Calculated properties

At the r2SCAN level, Y4SbS3 (Cmmm) shows a formation energy per atom of -2.00 eV atom⁻¹.
At the r2SCAN level, ScTc2O8Cl (No. 164) shows an effective mass of electrons of 1.20 m_e.
At the r2SCAN+rVV10 level, Rb3ZrSe3 (No. 12) shows a mean atoms-in-molecules (AIM) basin volume for Rb of 31.0 Å^3, a mean atoms-in-molecules (AIM) basin volume for Zr of 18.6 Å^3 and a mean atoms-in-molecules (AIM) basin volume for Se of 47.7 Å^3.
At the r2SCAN level, LiSrC3O3N3 (No. 15) shows a shear elastic modulus of 30.4 GPa, an E of 78.8 GPa, a Poisson's coefficient ν of 0.30, a density of 3.05 g/cm3, a bulk modulus under hydrostatic loading of 58.1 GPa and an elastic anisotropy (universal index) of 2.5.
According to r2SCAN+rVV10, LaSnBi (No. 63) has an electron occupation of the 5p subshell per tin atom of 2.7, an occupied Sn 5p band center relative to the Fermi level of -2.04 eV, an electron occupation of the 6s subshell per bismuth atom of 1.7, an occupied Bi 6s band center relative to the Fermi level of -10.73 eV, an electron occupation of the 6p subshell per bismuth atom of 3.2 and an occupied Bi 6p band center relative to the Fermi level of -2.40 eV.
At the HSE06 level, alpha-PdCl2 (Pnnm) shows a calculated band gap of 2.33 eV.
According to r2SCAN, Sr3Mg3Ag8 (No. 71) has a width of the hyperbolic frequency range of 0.00 eV and a mean interband ε″ (800–2500 nm) of 43.
According to r2SCAN+rVV10, In2P2S6 (No. 7) has a formation energy per atom of -0.41 eV atom⁻¹.
At the HSE06 level, FeSe2O5 (No. 60) shows a calculated direct band gap of 2.88 eV.
According to r2SCAN, TiTa6W5 (No. 71) (remark: metallic, and in good metals electrons carry most of the heat) has a ratio of bulk modulus to shear modulus of 2.79, a longitudinal speed of sound of 4.58 km s⁻¹, a shear sound velocity of 2.25 km s⁻¹, a Debye velocity of 2.53 km s⁻¹, a Θ_D of 293 K and a minimal lattice thermal conductivity (k_min) of 0.77 W m-1 K-1.
According to r2SCAN, Ba2SrCa7 (No. 65) has a ρλ along the worst axis of 288 ×10⁻¹⁶ Ω m² and a current spin polarization of -14 %.
At the r2SCAN level, Ce3Ir2Cu2Si4 (No. 71) shows an electron occupation of the 3d subshell per copper atom of 9.6, an occupied Cu 3d band center relative to the Fermi level of -3.57 eV, an electron occupation of the 3p subshell per silicon atom of 2.9 and an occupied Si 3p band center relative to the Fermi level of -3.19 eV.